Crystal & Symmetry & Functional & Result \\
\hline
GaRu4Ta3 & P4/mmm, No. 123 & r²SCAN & ⟨q_Bader⟩(Ta) 1.26 e; ⟨q_Bader⟩(Ru) -1.03 e; ⟨q_Bader⟩(Ga) 0.36 e \\
Br5CdInPb & C2/c, No. 15 & r²SCAN+rVV10 & ⟨q_Bader⟩(Pb) 1.21 e; ⟨q_Bader⟩(Cd) 1.03 e; ⟨q_Bader⟩(In) 0.77 e; ⟨q_Bader⟩(Br) -0.60 e \\
AcO12Pa3Rb4 & Im-3m, No. 229 & r²SCAN & ⟨q_Bader⟩(Rb) 0.85 e; ⟨q_Bader⟩(Ac) 2.32 e; ⟨q_Bader⟩(Pa) 2.95 e; ⟨q_Bader⟩(O) -1.22 e \\
Te7Y5 & C2/m, No. 12 & r²SCAN+rVV10 & ⟨q_Bader⟩(Y) 1.82 e; ⟨q_Bader⟩(Te) -1.30 e \\
BiSbSc2Ti2 & I4mm, No. 107 & r²SCAN & ⟨q_Bader⟩(Sc) 1.41 e; ⟨q_Bader⟩(Ti) 0.57 e; ⟨q_Bader⟩(Bi) -1.92 e; ⟨q_Bader⟩(Sb) -2.04 e \\
MgZnMoO4 & Imma & r²SCAN+U & ⟨q_Bader⟩(Mg) 1.75 e; ⟨q_Bader⟩(Zn) 1.34 e; ⟨q_Bader⟩(Mo) 2.31 e; ⟨q_Bader⟩(O) -1.35 e \\
AgCu2F8Sn & C2/m, No. 12 & r²SCAN+U & ⟨q_Bader⟩(Ag) 0.81 e; ⟨q_Bader⟩(Cu) 1.16 e; ⟨q_Bader⟩(Sn) 2.82 e; ⟨q_Bader⟩(F) -0.74 e \\
BiCaO6Os & P-31c, No. 163 & r²SCAN & ⟨q_Bader⟩(Ca) 1.66 e; ⟨q_Bader⟩(Bi) 2.16 e; ⟨q_Bader⟩(Os) 2.64 e; ⟨q_Bader⟩(O) -1.08 e \\
Nb2O7PbRb2 & Imm2, No. 44 & r²SCAN & ⟨q_Bader⟩(Rb) 0.85 e; ⟨q_Bader⟩(Pb) 1.43 e; ⟨q_Bader⟩(Nb) 2.80 e; ⟨q_Bader⟩(O) -1.25 e \\
ThRu3B2 & P6/mmm & r²SCAN & ⟨q_Bader⟩(Th) 1.65 e; ⟨q_Bader⟩(Ru) -0.33 e; ⟨q_Bader⟩(B) -0.34 e \\
Ni2Si3Y & I4/mmm, No. 139 & r²SCAN & ⟨q_Bader⟩(Y) 1.72 e; ⟨q_Bader⟩(Ni) -0.82 e; ⟨q_Bader⟩(Si) -0.03 e \\
O6PtSr2Zn & P21/c, No. 14 & r²SCAN & ⟨q_Bader⟩(Sr) 1.64 e; ⟨q_Bader⟩(Zn) 1.44 e; ⟨q_Bader⟩(Pt) 1.92 e; ⟨q_Bader⟩(O) -1.11 e \\
CaMg4Si2 & P42/mnm & r²SCAN & ⟨q_Bader⟩(Ca) 1.40 e; ⟨q_Bader⟩(Si) -3.10 e \\
Pd5SeTl & P4/mmm, No. 123 & r²SCAN & ⟨q_Bader⟩(Pd) -0.06 e; ⟨q_Bader⟩(Tl) 0.46 e; ⟨q_Bader⟩(Se) -0.17 e \\
Al3LaZn2 & P6/mmm, No. 191 & r²SCAN & ⟨q_Bader⟩(La) 1.35 e; ⟨q_Bader⟩(Zn) -1.14 e; ⟨q_Bader⟩(Al) 0.31 e \\
Ga6LaNi4 & P-6m2, No. 187 & r²SCAN & ⟨q_Bader⟩(La) 1.50 e; ⟨q_Bader⟩(Ni) -0.56 e; ⟨q_Bader⟩(Ga) 0.12 e \\
C10H11Cl5N2Re & P21/m & r²SCAN+rVV10 & ⟨q_Bader⟩(N) -1.35 e; ⟨q_Bader⟩(H) 0.15 e; ⟨q_Bader⟩(Re) 1.88 e; ⟨q_Bader⟩(C) 0.20 e; ⟨q_Bader⟩(Cl) -0.58 e \\
Y2HfO5 & P21/c & r²SCAN & ⟨q_Bader⟩(Y) 2.24 e; ⟨q_Bader⟩(Hf) 2.62 e; ⟨q_Bader⟩(O) -1.42 e \\
Al2COY6 & Fm-3m, No. 225 & r²SCAN & ⟨q_Bader⟩(Y) 1.45 e; ⟨q_Bader⟩(Al) -2.32 e; ⟨q_Bader⟩(C) -2.45 e; ⟨q_Bader⟩(O) -1.59 e \\
F4La2Se & P42/mnm, No. 136 & r²SCAN & ⟨q_Bader⟩(La) 2.23 e; ⟨q_Bader⟩(Se) -1.22 e; ⟨q_Bader⟩(F) -0.81 e \\
Gd5Sb3 & P63/mcm, No. 193 & r²SCAN+rVV10 & ⟨q_Bader⟩(Gd) 1.12 e; ⟨q_Bader⟩(Sb) -1.87 e \\
Al2S3SeZn & P1, No. 1 & r²SCAN & ⟨q_Bader⟩(Zn) 0.94 e; ⟨q_Bader⟩(Al) 2.32 e; ⟨q_Bader⟩(Se) -1.31 e; ⟨q_Bader⟩(S) -1.42 e \\
KLa9O26Si6 & P3, No. 143 & r²SCAN & ⟨q_Bader⟩(K) 0.84 e; ⟨q_Bader⟩(La) 2.23 e; ⟨q_Bader⟩(Si) 3.30 e; ⟨q_Bader⟩(O) -1.56 e \\
Fe2Mn4P3 & Amm2, No. 38 & r²SCAN & ⟨q_Bader⟩(Mn) 0.61 e; ⟨q_Bader⟩(Fe) 0.54 e; ⟨q_Bader⟩(P) -1.17 e \\